| compound | space group | case | method | electron work function [eV] |
|---|---|---|---|---|
| platinum digermanide | Pnnm | (001) face, 4.4 Å slab | DFT-PBEsol | 4.83 |